[HSE06] magnesium antimonate (MgSb₂O₆) (P3̄1m, no. 162) (remark: doubtful): hole mass (harmonic mean over directions) = 3.104 m_e